{"compound": "clean (110) facet of W", "system": "reaction MeSO3H → CH3O3S* + H* (by C-H scission; MeSO3H = methanesulfonic acid), 1.13 nm² cell", "method": "RPBE//r²SCAN+rVV10", "remark": "not checked against measurements", "reaction energy (from the separated reactants to the adsorbed products, with the surface annealed) [eV]": -0.60}
{"compound": "C2H5* fragmentation step giving CH3* + CH2* on an Ir(111) slab", "method": "optB88-vdW//rev-vdW-DF2", "remark": "not checked against measurements", "reaction energy (each species adsorbed separately) [eV]": 0.16}
{"compound": "surface reaction cyclo[CCHCHCHCH](ads) → cyclo[CCCHCHCH](ads) + H(ads) on PtSi(011) (Si termination, b < a < c setting)", "method": "rev-vdW-DF2", "remark": "not checked against measurements", "reaction energy (each species adsorbed separately) [eV]": 0.07}
{"compound": "a-TiO2 slab with 4.1 surface OH per nm²", "system": "reaction O-H* + RuO4 → O-RuO3(OH)*, 1.46 nm² cell", "method": "ωB97M-V//r²SCAN+rVV10", "remark": "not checked against measurements; its electronic state is in doubt; one patch of a glass that a learned potential made", "reaction energy (from the separated reactants to the adsorbed products) [eV]": 0.37}
{"compound": "otherwise H-covered Si(001)-2×1", "system": "reaction InCl3(g) → InCl2* + Cl* (dissociative adsorption) at the two atoms of one dimer (bare Si and bare Si), 2.36 nm² cell", "method": "HSE06-D3(BJ)//r²SCAN+rVV10 with a ωB97M-V cluster correction", "remark": "not checked against measurements", "reaction energy (from the separated reactants to the product) [eV]": -3.22}
{"compound": "acac* → CH3C(O)CHC(CH2)O* + H* reaction on aluminum/cobalt-terminated CoAl(110)", "system": "acac: acetylacetonate", "method": "RPBE//rev-vdW-DF2", "remark": "not checked against measurements", "reaction energy (each species adsorbed separately) [eV]": -0.24}
{"compound": "a-Ta2O5 slab with 4.7 surface OH per nm²", "system": "reaction [C6H5N]H* + Hf(NMe2)4 → [C6H5N]Hf(NMe2)3* + HNMe2 (Hf(NMe2)4 = tetrakis(dimethylamido)hafnium) at a full inhibitor layer of aniline (bound by aniline + OH* → C6H6N* + H2O; 3.9 per nm²), less one molecule per cell,, 1.27 nm² cell", "method": "optB88-vdW//r²SCAN+rVV10", "remark": "not checked against measurements; one patch of a glass that a learned potential made; the slab has a lower form", "reaction energy (from the separated reactants to the adsorbed products) [eV]": -0.70, "reaction energy (from the separated reactants to the separated products) [eV]": -0.31}
{"compound": "the reaction SiHI2* → SiI2* + H* on Si-terminated hexagonal MoSi2(10-11)", "method": "r²SCAN+rVV10//rev-vdW-DF2", "remark": "not checked against measurements; the surface itself rearranges; an adsorbate has partly split", "reaction energy (each species adsorbed separately) [eV]": -0.50}
{"compound": "the reaction TiCp(NH)* → Ti(Cp)* + NH* on N/Ti-terminated TiN(100)", "method": "RPBE//rev-vdW-DF2", "remark": "this method puts whole depositions too far uphill", "reaction energy (each species adsorbed separately) [eV]": 1.82}
{"compound": "step NH3* + Cl* → NH2* + HCl* on RuAl(100) with Al termination", "method": "r²SCAN+rVV10//rev-vdW-DF2", "remark": "not checked against measurements", "reaction energy (each species adsorbed separately) [eV]": 1.58}
{"compound": "a-HfO2 slab with 6.7 surface OH per nm²", "system": "reaction O-H* + PH2(tBu) → O-PH(tBu)* + H2 (PH2(tBu) = (tert-butyl)phosphine), 1.19 nm² cell", "method": "r²SCAN+rVV10", "remark": "not checked against measurements; one patch of a glass that a learned potential made; other bonds change too; the gaseous product is hardly bound there", "reaction energy (from the separated reactants to the adsorbed products) [eV]": 0.64}
{"compound": "dissociation of adsorbed H2 into 2 H adatoms on the Al-terminated Al3Ti(110) surface", "method": "optB88-vdW//rev-vdW-DF2", "remark": "not checked against measurements", "reaction energy (each species adsorbed separately) [eV]": -0.21}